DFT results

Within DFT-r2SCAN, a crystalline W3Ag gate electrode on amorphous HfO2, with 7 O/nm² at the interface (remark: a learned potential made the glass; this method failed its lab check) is found to have an EWF of 4.659 eV. a crystalline HfZrN2 gate electrode on amorphous Al2O3, with 4.5 O/nm² at the interface was studied in DFT-r2SCAN (remark: a learned potential made the glass; this method failed its lab check), where its EWF equals 4.190 eV. Within DFT-r2SCAN, a Hf3W gate electrode on amorphous Al2O3 (remark: a learned potential made the glass; this method failed a lab check: effective work function on HfO₂) is found to have an EWF of 3.544 eV. Within DFT-r2SCAN, a crystalline AlTc gate electrode on amorphous Al2O3, with 4.5 O/nm² at the interface (remark: a learned potential made the glass; this method failed its lab check) is found to have an EWF of 4.818 eV. Within DFT-r2SCAN, a crystalline MgTa gate electrode on amorphous HfSiO4, with 2 O/nm² at the interface (remark: a learned potential made the glass; this method failed its lab check) is found to have an EWF of 3.690 eV. a crystalline Nb3HfC4 gate electrode on amorphous ZrO2, with 7 O/nm² at the interface was studied in DFT-r2SCAN (remark: a learned potential made the glass; this method failed its lab check), where its EWF equals 3.806 eV. a Ti3Rh gate electrode on amorphous ZrO2 was studied in DFT-r2SCAN (remark: a learned potential made the glass; this method failed a lab check: effective work function on HfO₂), where its EWF equals 3.761 eV. a crystalline Zr3AlC4 gate electrode on amorphous Al2O3, with 7 O/nm² at the interface was studied in DFT-r2SCAN (remark: a learned potential made the glass; this method failed its lab check), where its EWF equals 4.350 eV. a CaTa gate electrode on amorphous HfO2 was studied in DFT-r2SCAN (remark: a learned potential made the glass; this method failed a lab check: effective work function on HfO₂), where its EWF equals 3.320 eV. a Ti3Al gate electrode on amorphous HfO2 was studied in DFT-r2SCAN (remark: a learned potential made the glass; this method failed a lab check: effective work function on HfO₂), where its EWF equals 3.520 eV. a BiMn gate electrode on amorphous ZrO2 was studied in DFT-r2SCAN (remark: a learned potential made the glass; this method failed a lab check: effective work function on HfO₂), where its EWF equals 4.279 eV. Within DFT-r2SCAN, largely disordered Tl3Zr on amorphous Al2O3 (remark: a learned potential made the glass; this method failed its lab check) is found to have an EWF of 3.925 eV. Within DFT-r2SCAN, a crystalline TaZrN2 gate electrode on amorphous HfSiO4, with 4.5 O/nm² at the interface (remark: a learned potential made the glass; this method failed its lab check) is found to have an EWF of 4.777 eV. Within DFT-r2SCAN, largely disordered Zn3Zr on amorphous HfO2 with 4.5 O/nm² between them (remark: a learned potential made the glass; this method failed its lab check) is found to have an EWF of 3.973 eV. a Pd3Ca gate electrode on amorphous SiO2 was studied in DFT-r2SCAN (remark: a learned potential made the glass), where its EWF equals 3.485 eV, its vacuum work function of the separated metal slab equals 2.728 eV and its unrelaxed work of separation equals 1.253 J/m². a Sn3Hf gate electrode on amorphous Al2O3 was studied in DFT-r2SCAN (remark: a learned potential made the glass; this method failed a lab check: effective work function on HfO₂), where its EWF equals 4.286 eV. Within DFT-r2SCAN, a crystalline Cr gate electrode on amorphous Al2O3, with 4.5 O/nm² at the interface (remark: a learned potential made the glass; this method failed its lab check) is found to have an EWF of 4.533 eV. Pt3Be on amorphous ZrO2 was studied in DFT-r2SCAN (remark: a learned potential made the glass; this method failed a lab check: effective work function on HfO₂), where its EWF equals 4.961 eV. Within DFT-r2SCAN, a crystalline V gate electrode on amorphous Al2O3, with 7 O/nm² at the interface (remark: a learned potential made the glass; this method failed its lab check) is found to have an EWF of 3.648 eV. a crystalline Hf3VN4 gate electrode on amorphous Al2O3, with 2 O/nm² at the interface was studied in DFT-r2SCAN (remark: a learned potential made the glass; this method failed its lab check), where its EWF equals 3.971 eV. a Ru3Ag gate electrode on amorphous HfO2 was studied in DFT-r2SCAN (remark: a learned potential made the glass; this method failed a lab check: effective work function on HfO₂), where its EWF equals 4.317 eV. a largely disordered BaTi gate electrode on amorphous HfO2 was studied in DFT-r2SCAN (remark: a learned potential made the glass; this method failed its lab check), where its EWF equals 3.364 eV. a crystalline AgMo gate electrode on amorphous HfO2, with 4.5 O/nm² at the interface was studied in DFT-r2SCAN (remark: a learned potential made the glass; this method failed its lab check), where its EWF equals 4.508 eV. crystalline TiWN2 on amorphous ZrO2 with 7 O/nm² between them was studied in DFT-r2SCAN (remark: a learned potential made the glass; this method failed its lab check), where its EWF equals 5.260 eV.